Calculated properties

Crystal	Space group	System	Theory	Result
GeS₂	I-42d, #122	+3% biaxial strain in the (001) plane	HSE06	lowest optical-branch frequency at the BZ center (negative for an imaginary mode) 95.22 cm^-1
Cu₂P	Fm-3m, #225	-	PBEsol	lowest optical-branch frequency at the BZ center (negative for an imaginary mode) 159.7 cm^-1; electron-phonon coupling constant λ 0.273; 300 K electron mean free path 12.65 nm
ordered ZnS₀.₈Te₀.₂	P3m1, #156	-2% uniaxial strain along [1-100]	PBEsol	lowest optical-branch frequency at the BZ center (negative for an imaginary mode) 21.95 cm^-1
BaSrCa2Cu	P4/mmm	-	PBEsol	lowest optical-branch frequency at the BZ center (negative for an imaginary mode) 37.85 cm^-1; phonon contribution to the basal-plane electrical resistivity at 300 K 46.13 micro-ohm cm; phonon-limited resistivity along the c axis at 300 K 56.34 micro-ohm cm; electron-phonon coupling constant λ 0.256; 300 K electron mean free path 5.829 nm
NiAs-type BaO	P6₃/mmc, #194	-2% biaxial strain in the (11-20) plane	r²SCAN	lowest optical-branch frequency at the BZ center (negative for an imaginary mode) 83.64 cm^-1
wurtzite MgTe	-	-	r²SCAN	lowest optical-branch frequency at the BZ center (negative for an imaginary mode) 41.86 cm^-1; κ_l,avg (300 K) 16.65 W/mK; lattice thermal conductivity κ_⊥ (normal to c) at 300 K 15.70 W/mK; κ_ph ∥ c at 300 K 18.55 W/mK; average κ_L at 300 K (isotopically pure) 17.62 W/mK
ordered Mg₀.₂₅Cd₀.₅Zn₀.₂₅S	Pm, #6	-	r²SCAN+D4	lowest optical-branch frequency at the BZ center (negative for an imaginary mode) 41.86 cm^-1; ε_∞ (isotropic average) 4.931; long-wavelength refractive index n_∞ averaged over polarisation directions 2.221
ordered ZnSe₀.₈Te₀.₂	I-4m2, #119	+2% biaxial strain in the (100) plane, other dimensions held	HSE06	lowest optical-branch frequency at the BZ center (negative for an imaginary mode) 48.74 cm^-1
LaLuCu₂O₂Te₂	P4mm, #99	-	r²SCAN+D3(BJ)-ATM	lowest optical-branch frequency at the BZ center (negative for an imaginary mode) 39.35 cm^-1; ε_∞ (isotropic average) 8.306; long-wavelength refractive index n_∞ averaged over polarisation directions 2.882
Zn₃Pb₃Se₅Te	P3m1, #156	on the lattice of Zn3Hg3Se5Te	PBEsol	lowest optical-branch frequency at the BZ center (negative for an imaginary mode) -39.89 cm^-1
γ-CsPbI3	Pnma	-2.4% uniaxial strain along [100], other dimensions held	PBEsol	lowest optical-branch frequency at the BZ center (negative for an imaginary mode) 17.83 cm^-1
TiPt₂Al	Fm-3m, #225	on the lattice of TiCu2Al	r²SCAN	lowest optical-branch frequency at the BZ center (negative for an imaginary mode) 39.32 cm^-1
CdZn₅Te₆	R3m, #160	-	PBEsol	lowest optical-branch frequency at the BZ center (negative for an imaginary mode) 23.01 cm^-1
SnGe4Si7	P3m1	-	PBEsol	lowest optical-branch frequency at the BZ center (negative for an imaginary mode) 38.00 cm^-1
MoNi₂	Fd-3m, #227	-	vdW-DF	lowest optical-branch frequency at the BZ center (negative for an imaginary mode) 67.07 cm^-1
MgPtPd₂	P4/mmm, #123	-1% biaxial strain in the (001) plane	PBEsol	lowest optical-branch frequency at the BZ center (negative for an imaginary mode) 131.3 cm^-1